Simulation summary

With PBEsol (partly with r2SCAN force constants) + T-matrix, we obtain for substitutional F (F_C) in carbon (Fd3̄m) (-1 charge state with 2 unpaired e⁻) (remark: not checked against measurements; leaves out scattering by the defect's spin or reorientation; from a small supercell, whose images affect the defect strongly) a minimum resonant phonon-scattering frequency, sharp or broad, from the phase shifts δ(ω) of 7.6 THz. Calculations on Al–As bond oxidation in Al(OH)₂(H₂O)-AsH₂ (AlAs cluster model) by aqueous H₂O₂ (stepwise oxidation mechanism, 3 additional explicit waters, etchant concentration 1 mol/L) with ωB97M-V/SMD//B3LYP-D4 (remark: this method missed its lab check; the metal has fewer neighbors than in many solids, so may react far more easily than its film; the metal may hold too few waters; ωB97M-V's barriers on metals are below measured ones) yield a gas-phase electronic energy term in the Gibbs free energy barrier ΔG‡ at 25 °C of 108.4 kJ/mol, a ΔΔG‡_solv (continuum model, 25 °C) of -49.3 kJ/mol, a zero-point component ΔE_ZPE of the Gibbs activation energy at 25 °C of -4.4 kJ/mol, a thermal correction to ΔH‡ at 25 °C (ZPE not included) of -0.2 kJ/mol and a −TΔS contribution to ΔG‡ at 25 °C of 1.7 kJ/mol. Calculations on the reactant complex of the gas-phase abstraction Rh(Me-amd)(CO)2 + NH2 → Rh(CH3NC(CH3)NCH2)(CO)2 + NH3 (doublet; Me-amd: N,N'-dimethylacetamidinate) with ωB97M-V//ωB97X-D3(BJ) (remark: not checked against measurements) yield an enthalpy relative to the separated reactants at 298 K of -18.5 kJ/mol. With HSE06 on r2SCAN geometries, we obtain for an O atom (bonded to 3 In and 1 Ga; to 3 In without the defect; 2.24 Å from the defect) at an O vacancy holding two H (charge +2; as one H on metal and a hydroxyl; the missing O was bonded to 1 In, 1 Ga and 1 Zn; nearest metals Zn at 1.9 Å, Ga at 1.9 Å, In at 2.3 Å, Ga at 3.3 Å and In at 3.7 Å) in amorphous In-Ga-Zn-O (In:Ga:Zn = 3:2:1) (remark: such values missed their lab check; a learned potential made the glass) an oxygen-17 quadrupolar coupling C_Q of -1.97 MHz. With r2SCAN meta-GGA, we obtain for In on Sn's site next to Y on Sn's site in α-SnO (P4/nmm) (charge 0) an O Bader charge (mean of 2 atoms, 2.8 Å from defect centre) of -1.35 e, an O Bader charge (mean of 2 atoms, 3.0 Å from defect centre) of -1.31 e, a net Bader charge of one tin atom located 3.2 Å from the centre of the defect of 1.28 e, an O Bader charge (mean of 2 atoms, 3.8 Å from defect centre) of -1.35 e, a net Bader charge of one tin atom located 3.8 Å from the centre of the defect of 1.32 e and an O Bader charge (mean of 2 atoms, 3.9 Å from defect centre) of -1.31 e. Calculations on a 3R-like MoSi₂N₄ homobilayer with the stacking sequence AbBcBbA BcCaCcB (out-of-plane pressure of 1 GPa, stacking labeled bottom to top, anions in uppercase) with optB86b-vdW (remark: not checked against measurements) yield a vertical distance between the nearest atomic planes of adjacent layers of 2.896 Å, a Δφ (electrostatic potential in vacuum, above minus below) of 170.3 mV, an interlayer shear mode frequency in the rigid-layer approximation of 20.1 cm⁻¹, an ω_LBM (rigid layers) of 38.3 cm⁻¹ and an avg. ESP at upper-layer atoms minus avg. ESP at lower-layer atoms of 165.9 mV. With r2SCAN on r2SCAN+rVV10 geometries, we obtain for the reaction Zn-O + HCl → Zn-Cl + H-O of one molecule with one Zn-O bond in a-Zn₂SiO₄ (averaged over 3 representative bonds) (remark: the same calculation in r2SCAN+rVV10 missed its lab check on reaction energies; a learned potential made the glass; the search is unsure in glasses with a metal; many such bonds gave no path; at some sites the attacked bond doesn't fully break; at some sites it includes a lasting rearrangement of the glass) a reaction energy ΔE referenced to the isolated molecule and the bare glass, negative if favorable of 0.70 eV. Calculations on a Re-on-Si substitution (Re_Si) in beta-silicon nitride (charge +1, spin 1, about Cs symmetry, nucleus: N with 2 Si at 1.73 to 1.74 Å and 1 Re at 1.90 Å, 1.9 Å from the atom with the most spin, mean of 2 alike) with r2SCAN on HSE06 geometries yield a ¹⁴N nuclear quadrupole coupling constant of -1.68 MHz and an atomic spin population (Voronoi partitioning) of 0.149 electrons. Calculations on Fe on Al's site in Ga3AlP4 (P-43m) (an ordered alloy, in the growth that favours it most, with chemical potentials relative to the elements of -0.09 eV for Fe and -0.69 eV for Al) with r2SCAN with HSE06 band edges (remark: not converged with the cell's size; not checked against measurements) yield an E_f(q = +1, EF = E_VBM) of 1.63 eV. With r2SCAN+rVV10, we obtain for the removal of one surface atom as H2O(g) on OH-terminated amorphous Al₂O₃ (restructured, HF uptake of 3.6 molecules nm⁻²) (surface unit cell of 1.11 nm²) (remark: not checked against measurements; a rebuilt layer, which a real surface needn't reach; an upper bound; one patch of a glass that a learned potential made) a removal energy of the most easily removed site found, with surface species providing any ligands of 1.32 eV. With harmonic transition-state theory on RPBE//rev-vdW-DF2, we obtain for the surface reaction Si(CH₃)₃(OC(CH₃)(CHC(CH₃)(O)))(ads) → acac(ads) + Si(CH₃)₃(ads) on Ni(111) (acac: acetylacetonate) (remark: the reactant is unbound in this method, so this means little) a log10(kf/s⁻¹) at 200 °C of -3.0, a log10(kf/s⁻¹) at 300 °C of -0.3 and a log10(kf/s⁻¹) at 400 °C of 1.6. With HSE06 on r2SCAN geometries, we obtain for a Ga atom (bonded to 5 O at 1.89 to 2.10 Å) in amorphous Ga-Zn oxide (Ga:Zn = 1:1) (defect-free, quenched sample 4) (remark: such values missed their lab check; a learned potential made the glass) a C_Q (e²qQ/h) of ⁷¹Ga of -21.0 MHz. Calculations on an O atom (bonded to 1 In and 2 Ga; to 2 Ga without the defect; 2.45 Å from the defect) at interstitial H (charge -1; as H on metal; nearest metals Ga at 1.7 Å, In at 2.3 Å, Ga at 2.9 Å, Ga at 3.2 Å and In at 3.3 Å) in amorphous indium-gallium oxide (3:1 In:Ga) with HSE06 on r2SCAN geometries (remark: such values missed their lab check; a learned potential made the glass; usually not the lowest form at this charge) yield an oxygen-17 quadrupolar coupling C_Q of -3.39 MHz. Calculations on Sb segregated at the Σ9 (114)[11̄0] symmetric tilt grain boundary in bcc Mo (one impurity atom per 0.84 nm²) with r2SCAN meta-GGA (remark: only its sign was checked against measurements) yield a ΔW_sep per solute atom (Rice-Wang), as-cleaved solute site, negative for embrittlement of -1.67 eV and a change in work of separation per unit area (solute left in its as-cleaved position) of -0.32 J/m2. Calculations on I atom adsorbed on the Al-terminated NiAl(100) surface with rev-vdW-DF2 yield a minimum bond length from adsorbed-species iodine to surface aluminum of 2.79 Å. Calculations on the reaction HI(g) → I(surface) + 1/2 H2(g) on initially bare Ir(100), after adsorbing 13.6 I per nm² (1.18 nm² cell) with rev-vdW-DF2//r2SCAN+rVV10 (remark: r2SCAN+rVV10 missed its lab check; a rebuilt layer, which a real surface needn't reach) yield an average reaction energy from zero to this coverage of -1.08 eV.